DFT results

DFT (r2SCAN) predicts that CaCu3O4 [Cmmm, No. 65] has an effective mass of holes in the a direction of 0.61 m0 and an effective hole mass parallel to b of 0.63 m0.
DFT (r2SCAN) gives Co3IrSb12 [R-3, No. 148] an effective hole mass parallel to the ab plane of 0.11 m0 and a hole effective mass along the c axis of 0.087 m0.
DFT (r2SCAN) gives Sr5Cu2O8 [I4/mmm] an effective hole mass parallel to the ab plane of 0.98 m0 and a hole effective mass along the c axis of 8.3 m0.
DFT (r2SCAN) gives Cu3(PO4)F3 [R3] an effective hole mass parallel to the ab plane of 38 m0 and a hole effective mass along the c axis of 12 m0.
r2SCAN+rVV10 gives K3NaCe2S6 [C2/m] an effective mass of holes in the a direction of 2.8 m0, an effective hole mass parallel to b of 3.1 m0 and a hole effective mass mh* normal to the (001) plane of 22 m0.
r2SCAN+rVV10 gives C4H10Cl4HfSe2 [P2_1, No. 4] an effective hole mass parallel to b of 1.2 m0 and an effective mass of holes in the a direction of 3.0 m0.
r2SCAN+rVV10 gives C8H10Cl2N6Zn [C2/c, No. 15] an effective hole mass parallel to b of 1.2 m0, a hole effective mass along the c axis of 1.9 m0 and a mh* (⊥ bc plane) of 18 m0.
r2SCAN+U predicts that In2CrF8 [C2/m, No. 12] has a hole effective mass along a direction 24° from [101] of 1.7 m0 and an effective hole mass parallel to b of 3.8 m0.